Simulation summary

crystal	symmetry	case	method	remark	IP [eV]	expt.
AlIn4N5 (010)	Cm	6.9 Å film	HSE06 hybrid DFT	-	5.75	-
WTe2	P-6m2	nanosheet, 1 layer	rVV10	-	4.82	-
VSn3SSe7	Pm	sheet, 2 layers	HSE06+D3(BJ)	doubtful: this k-mesh is coarse for a metal	6.36	-
Cd4ZnSSe4	R3m	(11-20) surface, 8.4 Å film	DFT (PBEsol)	-	5.77	-
As	P-3m1	nanosheet, 1 layer	rVV10	-	5.45	-
Ag2TeS2Se	Cmc21	(010) surface, 8.4 Å film	HISS	-	6.35	-
BaPdO3	C2/m	(100) surface, 19.5 Å film	r2SCAN meta-GGA	-	4.00	-
HfP2O6F2	P-3m1	nanosheet, 3 layers	r²SCAN+D3(BJ)	-	8.32	-
Ca2PbBr6	C2/m	sheet, 2 layers	HISS+SOC	-	7.93	-
Al2Ga3N2P3 (100)	I-4m2	7.2 Å film	r2SCAN meta-GGA	-	5.00	-
SrH4N2 (001)	I41/amd	5.5 Å film	DFT (PBEsol)	-	3.79	-
OsLaRa2O6 (110)	Fm-3m	9.1 Å film	HSE06 hybrid DFT	not the ground state	3.82	-
CuLaCaTe3 (010)	P21/m	8.6 Å film	r2SCAN meta-GGA	-	4.73	-
Pt2Hf2S3Se5	-	nanosheet	r²SCAN+D3(BJ)-ATM	doubtful	5.81	-
In4ZnP4S (11-20)	R3m	8.2 Å film	HSE06 hybrid DFT	-	5.71	-
zinc-blende AlAs (110)	-	12.1 Å film	DFT (PBEsol)	-	5.36	AlAs (F-43m): ionisation energy = 6 eV